First-principles data

At the PBEsol on rescaled r2SCAN geometries level, interstitial He in NbAl3 [I4/mmm] (under 1 bar of He, if no compound forms) (remark: not checked against measurements) shows a log10 of the solubility in He atoms per host atom (100 °C) of -56.0, a log10 of the solubility in He atoms per host atom (400 °C) of -34.0 and a log10 of the solubility in He atoms per host atom (800 °C) of -23.8.

According to RPBE, the point defect He_i in hexagonal Co [P6_3/mmc] (ferromagnetic, 1 bar He, assuming no compound formation) (remark: not checked against measurements) has a log10 of the solubility in He atoms per host atom (100 °C) of -70.2, a log10 of the solubility in He atoms per host atom (400 °C) of -41.4 and a log10 of the solubility in He atoms per host atom (800 °C) of -28.0.